Task: estimate the LAK result for α-SnO (space group P4/nmm) (-1.2% biaxial strain in the (001) plane).
Answer: mean density of states in a window of roughly ±0.2 eV centred on E_F 0.032 states/eV per atom

Q: What does WC give for Mn6ZnGaC2 (space group P4/mmm)?
A: The mean density of states in a window of roughly ±0.2 eV centred on E_F is 0.834 states/eV per atom, the spin polarization P close to the Fermi level is -42.28 % and the maximum atom-resolved spin moment is 2.084 Bohr magnetons.

Task: estimate the AM05 result for AlCu intermetallic (space group R-3m) (+1% uniaxial strain along [0001]).
Answer: mean density of states in a window of roughly ±0.2 eV centred on E_F 0.331 states/eV per atom and average band velocity magnitude at E_F 9.222 10⁵ m/s

Task: estimate the r2SCAN result for WSiC2 (space group P3m1) (remark: doubtful: the average over energy may be far from the value at the Fermi level itself, and can even change the other way).
Answer: mean density of states in a window of roughly ±0.2 eV centred on E_F 0.334 states/eV per atom

Q: What does LDA give for PtFe (space group Pm-3m) (remark: not the ground state)?
A: The mean density of states in a window of roughly ±0.2 eV centred on E_F is 1.477 states/eV per atom, the average band velocity magnitude at E_F is 2.999 10⁵ m/s, the spin polarization P close to the Fermi level is -80.19 % and the maximum atom-resolved spin moment is 2.853 Bohr magnetons.
Experiment gives PtFe (CuAuI type, P4/mmm) an ordered moment of 2.8 μB (for Fe, 300 K, ordered, moment parallel to c, neutron diffraction).

Task: estimate the rev-vdW-DF2 result for Ge2InGaTe5 (space group P3m1).
Answer: mean density of states in a window of roughly ±0.2 eV centred on E_F 0.351 states/eV per atom

Task: estimate the vdW-DF-cx result for Sn3PbSi (tin lead silicide) (space group R3m).
Answer: mean density of states in a window of roughly ±0.2 eV centred on E_F 0.149 states/eV per atom

Task: estimate the AM05 result for YTi2Si2Sb (space group P4mm) (at 2 GPa).
Answer: mean density of states in a window of roughly ±0.2 eV centred on E_F 0.884 states/eV per atom

Task: estimate the WC result for CsCl-type MgLa.
Answer: mean density of states in a window of roughly ±0.2 eV centred on E_F 0.983 states/eV per atom and average band velocity magnitude at E_F 3.742 10⁵ m/s

Task: estimate the PBEsol result for Na2ScBiSb (sodium scandium bismuth antimonide) (space group P4/nmm) (at 1.5 GPa).
Answer: mean density of states in a window of roughly ±0.2 eV centred on E_F 0.853 states/eV per atom

Task: estimate the PBEsol result for MgAg2In intermetallic (space group Fm-3m) (-4.5% uniaxial strain along [111]) (remark: doubtful: the k-mesh, or the interpolation on it, may be too coarse).
Answer: mean density of states in a window of roughly ±0.2 eV centred on E_F 0.205 states/eV per atom and average band velocity magnitude at E_F 13.73 10⁵ m/s

Task: estimate the LDA result for CSi3 (space group P3m1) (+5.4% shear strain between [0001] and [1-100]).
Answer: mean density of states in a window of roughly ±0.2 eV centred on E_F 0.228 states/eV per atom, average band velocity magnitude at E_F 5.533 10⁵ m/s, strain energy 8.914 meV atom⁻¹ and shear stress τ 3.709 GPa

Task: estimate the PBEsol result for ZrNiSi2 (zirconium nickel silicide) (space group Pmn21) (+1.6% biaxial strain in the (001) plane).
Answer: mean density of states in a window of roughly ±0.2 eV centred on E_F 0.286 states/eV per atom

Q: What does r2SCAN+rVV10 give for SnMoSe4 (space group P3m1) (on the lattice of SnMoS4)?
A: The mean density of states in a window of roughly ±0.2 eV centred on E_F is 0.165 states/eV per atom.

Task: estimate the optB88-vdW result for ZrNb2N3 (zirconium niobium nitride) (space group P-3m1).
Answer: mean density of states in a window of roughly ±0.2 eV centred on E_F 0.452 states/eV per atom

Q: What does AM05 give for CaFe2PbO6 (calcium iron lead oxide) (space group P4/mmm)?
A: The mean density of states in a window of roughly ±0.2 eV centred on E_F is 0.223 states/eV per atom, the spin polarization P close to the Fermi level is -23.05 % and the maximum atom-resolved spin moment is 2.928 Bohr magnetons.